{"compound": "ruthenium segregated at the Mo(110)∥Si-terminated 3C-SiC(111) coincidence interface", "system": "one solute atom per 0.84 nm², matched at 6:5 surface cells, rotated by 19.5°, SiC strained by 2.3% and 0.2%", "method": "r²SCAN", "remark": "this method missed its lab check; an idealized interface, with no sites tried inside the SiC; includes a transfer of charge that parted faces wouldn't have", "solute-induced change in the work of separation per solute atom in the Rice-Wang model, solute on the SiC side after fracture (negative = embrittling) [eV]": 0.29, "areal change in work of separation caused by the solute (negative if embrittling), solute on the SiC fracture surface [J/m^2]": 0.06}
{"compound": "ZB Zn0.67Mg0.33O containing zirconium dopants on 2.08% of cation sites and compensating cation vacancies at a site fraction of 2.08%", "system": "stress-free, one quasi-random Zn30Mg16ZrO48 cell", "method": "r2SCAN+rVV10", "effective coordination number of O": 3.9, "mean bond length at O sites [angstrom]": 1.966}
{"compound": "heavily beryllium-doped AlP (F-43m, 1.5×10²¹ dopant atoms/cm³ on 6.25% of the aluminum sites)", "system": "periodic array of neutral dopants, at the undoped r2SCAN lattice, no spin-orbit coupling", "method": "TASK on r2SCAN geometries", "remark": "not checked against measurements", "host-core-aligned shift of the valence band maximum (VBM) with doping [eV]": 0.178, "Bloch spectral weight of the VB edge [%]": 98, "fraction of the valence band edge state on beryllium [%]": 1.5, "ΔE_CBM (doped minus undoped, host cores aligned) [eV]": 0.158, "Bloch spectral weight of the CB edge [%]": 100, "Be contribution to the conduction band minimum [%]": 1.6}
{"compound": "GaN", "system": "substitutional Au impurity at the Ga site, charge -1, spin 1/2, about C3v symmetry", "method": "r2SCAN on HSE06 geometries", "total spin population on the Au atoms [electrons]": 0.39, "total spin population on the Ga atoms [electrons]": 0.01, "total spin population on the N atoms [electrons]": 0.59}